crystal, system, functional, remark, result
H2O2-induced Ge–Si bond oxidation in aqueous medium for a cluster mimicking SiGe beneath a native oxide film (Ge(OSiH3)2(SiH3)-SiH3), "stepwise oxidative pathway, 1 M etchant, 3 added explicit waters", ωB97M-V/C-PCM//B3LYP-D4, "this method missed its lab check; no saddle was found, so a constrained structure stands in for it; in ωB97M-V/SMD it lies below a neighboring minimum, so is no barrier from that side", "ΔG of TS2 vs. separated reactants (Ge–Si cleavage, 25 °C) 86.1 kJ/mol"
the aqueous cleavage of the Si-N bond of SiF3-NHSi(OH)3 (a cluster model of silicon nitride) by water, "3 further explicit waters, in pure water, associative path", ωB97M-V/SMD//B3LYP-D4, "this method missed its lab check; in ωB97M-V/SMD it lies below a neighboring minimum, so is no barrier from that side", G(TS2) − G(separated reactants) for H transfer at 25 °C 4.3 kJ/mol
reaction of H3PO4 with the tin silicate model compound SnF3-OSi(OH)3 to break the Sn–O bond under aqueous conditions, "microsolvated by 3 extra waters, 1 mol/L etchant, metal binds the entering ligand first", ωB97M-V/C-PCM//B3LYP-D4, "this method missed its lab check; in ωB97M-V/SMD it lies below a neighboring minimum, so is no barrier from that side; includes the metal's uptake of water; the metal may hold too few waters; forms with a further bridge, which can be much lower, were left out", G(TS2) − G(separated reactants) for H transfer at 25 °C -132.7 kJ/mol
"breaking of the In-P bond in a cluster model of InP, In(OH)2(H2O)-PH2, on reaction with OH⁻ in the aqueous phase", "etchant at 1 mol/L, no additional explicit waters, hydrolysis path", r²SCAN-D4/SMD//B3LYP-D4, "this method missed its lab check; in ωB97M-V/SMD it lies below a neighboring minimum, so is no barrier from that side; includes the metal's uptake of water; the metal may hold too few waters; with so few waters the separated reactants lie too high, so the etchant seems too reactive", G(TS2) − G(separated reactants) for H transfer at 25 °C 0.7 kJ/mol